{"compound": "Ti2N", "space_group": "P4_2/mnm", "system": "C at an interstitial site (C(i)), other low-energy C position, CN = 6 (Ti), 1.78 Å to the nearest regular Ti lattice site", "method": "r²SCAN", "shortest C-Ti distance [Å]": 1.98}
{"compound": "TiSi", "space_group": "Pnma", "system": "C at an interstitial site (C(i)), another low-energy site, C with 4 Ti and 2 Si neighbors, 1.78 Å from the nearest ideal Ti lattice position", "method": "r²SCAN", "shortest C-Ti distance [Å]": 1.98, "shortest C-Si distance [Å]": 2.03}